{"compound": "reaction O2* → 2 O* on Ru(0001) precovered with 1.3 chd per nm²", "system": "1.59 nm² cell, chd: 1,3-cyclohexadiene", "method": "harmonic transition-state theory on rev-vdW-DF2", "remark": "this method missed its lab check on clean surfaces' barriers; the search may have missed a lower arrangement of the layer; any barrier to entering the layer is left out; the saddle is mainly another motion than the bond's breaking", "common logarithm of the reaction probability per surface collision from the gas phase at 300 °C, layer blocking not included": 0.0}
{"compound": "AlN(0001) with 0.75 ML NH2 and 0.25 ML NH3 on the top-layer Al atoms", "system": "band of the rock of NH2 bonded to Al (mixed with the wag of NH2 bonded to Al; rock of NH3 bonded to Al; the highest in wavenumber of 3 such; 5 modes per cell), 1.0 nm² surface cell", "method": "PBEsol", "remark": "not checked against measurements; the slab has an unscreened polarization field; rough, from few k-points", "sum of the two in-plane components of the infrared intensity per cell [km/mol]": 520}
{"compound": "a-In–Ga–Zn–O with cation ratio In:Ga:Zn = 1:2:1", "system": "O vacancy (charge +1; the missing O was bonded to 3 Ga; nearest metals Ga at 1.8 Å, Ga at 1.9 Å, Ga at 2.1 Å, Zn at 2.7 Å and Ga at 3.6 Å)", "method": "r²SCAN", "remark": "not checked against measurements; a learned potential made the glass; this form is never the stable one in HSE06", "root-mean-square width of the entire electron spin resonance spectrum arising from indium, gallium and hydrogen hyperfine interactions [mT]": 109.0, "standard deviation of the full EPR spectrum due to In, Ga and H hyperfine splittings excluding the largest-contributing nucleus [mT]": 7.9, "fractional spin participation ratio in a supercell of approximately 170 atoms": 0.030}
{"compound": "bromine adatom layer on the aluminum-terminated Al3Ti(110) surface", "system": "supercell area of 1.4 nm²", "method": "optB88-vdW//rev-vdW-DF2", "remark": "not checked against measurements", "average formation energy per adsorbate at a coverage of 0.7 nm⁻², relative to gas-phase Br2 [eV]": -2.02, "average formation energy per adsorbate at a coverage of 2.9 nm⁻², relative to gas-phase Br2 [eV]": -2.03, "average formation energy per adsorbate at a coverage of 4.3 nm⁻², relative to gas-phase Br2 [eV]": -2.03}
{"compound": "a-In–Ga–Zn–O with cation ratio In:Ga:Zn = 1:3:2", "system": "mean spectrum of 32 random O atoms, defect-free model, absolute energies fixed by the experimental peak of ZnO, 1 eV broadening applied", "method": "r²SCAN with a full core hole", "remark": "not checked against measurements; a learned potential made the glass", "O K-edge peak absorption cross section (single peak) [Mb]": 1.00}
{"compound": "vapor-phase conversion of MoI4 into MoH(SiH3)I4 via SiH4 oxidative addition", "method": "r²SCAN-D4//ωB97X-D3(BJ)", "remark": "the same calculation in ωB97M-V missed its lab check on activation energies; part of the path wasn't followed, so the barrier may be higher", "Δ‡H at 298 K referenced to the separated reactants (singlet reaction path) [kJ/mol]": 148.2}
{"compound": "surface reaction Ti(CH2)Cl3_ads → TiCl3_ads + CH2_ads on C54 TiSi2(111), Si termination", "method": "rev-vdW-DF2", "remark": "this method puts whole depositions too far uphill", "reaction energy with each species adsorbed separately [eV]": -0.11}
{"compound": "atomic F adsorbed on bare NiSi(010), in the setting Pnma, whose b is the shortest axis", "system": "surface concentration 0.89E14 cm-2", "method": "vdW-DF2", "remark": "not checked against measurements; the thin slab distorts; the surface is metastable, as it has a lower form", "E_ad (negative values indicate attraction to the surface) [eV]": -5.23, "adsorption energy with respect to 1/2 F2(g) [eV]": -4.32}